First-principles data

Task: estimate the harmonic transition-state theory on r2SCAN+rVV10//rev-vdW-DF2 result for the reaction N2O* → NO* + N* on Ru(0001) precovered with 1.3 PhEt per nm² (1.59 nm² cell, PhEt: ethylbenzene) (remark: the same calculation in rev-vdW-DF2 missed its lab check on clean surfaces' barriers).
Answer: log10 of the rate constant of the forward reaction in s⁻¹ at 200 °C 11.5, log10 of the rate constant of the forward reaction in s⁻¹ at 300 °C 11.7, log10 of the rate constant of the forward reaction in s⁻¹ at 400 °C 11.9, base-10 logarithm of the per-site reverse rate constant in s⁻¹ at 300 °C and unit coverages -7.8 and log10 of the reactive uptake coefficient at 300 °C, excluding site blocking by the layer 0.0

Task: estimate the harmonic transition-state theory on rev-vdW-DF2 result for Si2H6(ads) → 2 SiH3(ads) on Rh(111) with 4.0 preadsorbed Cl atoms per nm² (periodic surface cell of 1.01 square nanometres) (remark: this method missed its lab check on clean surfaces' barriers; it may split as it lands; the path may rise further; only an estimate, as no saddle converged; further bonds break past the saddle).
Answer: log10 of the rate constant of the forward reaction in s⁻¹ at 200 °C 11.5, log10 of the rate constant of the forward reaction in s⁻¹ at 300 °C 11.6 and log10 of the rate constant of the forward reaction in s⁻¹ at 400 °C 11.6

Task: estimate the harmonic transition-state theory on r2SCAN+rVV10//rev-vdW-DF2 result for AlH(CH3)2F(ads) → Al(CH3)2F(ads) + H(ads) on Al-terminated RuAl(100) (remark: the same calculation in rev-vdW-DF2 missed its lab check on barriers; only an estimate, as no saddle converged).
Answer: log10 of the rate constant of the forward reaction in s⁻¹ at 200 °C 4.4, log10 of the rate constant of the forward reaction in s⁻¹ at 300 °C 5.9, log10 of the rate constant of the forward reaction in s⁻¹ at 400 °C 7.0 and base-10 logarithm of the per-site reverse rate constant in s⁻¹ at 300 °C and unit coverages 9.7

Task: estimate the harmonic transition-state theory on RPBE//rev-vdW-DF2 result for decomposition of adsorbed CCC to adsorbed C2 and adsorbed atomic carbon on Al/Ni-terminated NiAl(110).
Answer: log10 of the rate constant of the forward reaction in s⁻¹ at 200 °C 0.6, log10 of the rate constant of the forward reaction in s⁻¹ at 300 °C 2.8, log10 of the rate constant of the forward reaction in s⁻¹ at 400 °C 4.3 and base-10 logarithm of the per-site reverse rate constant in s⁻¹ at 300 °C and unit coverages 0.2